Calculated properties

r2SCAN+rVV10 gives the ligand transfer F* + B(CH3)3 → CH3* + BF(CH3)2, which hands CH3 to a top Si atom (originally bonded to 3 O and 1 F) on amorphous-phase SiO2, θ(F) = 4.1 nm⁻² (1.45 nm^2 surface supercell) (remark: one patch of a glass that a learned potential made; the surface is metastable, as it has a lower form) a r(C-Si) at the TS, bond formed of 2.27 Å, a r(B-F) at the TS, bond formed of 1.71 Å, a r(B-C) at the TS, bond broken of 1.68 Å, a r(F-Si) at the TS, bond broken of 1.72 Å and a lower bound on the imaginary frequency of the transition state of 195 1/cm.